Simulation summary

At the RPBE//rev-vdW-DF2 level, the reaction Ru(tmm)(CO)2* → Ru(tmm)(CO)* + CO* on Ru(10-15) (tmm: trimethylenemethane) (remark: this method puts whole depositions too far uphill) shows a reaction energy (each species adsorbed separately) of -0.42 eV.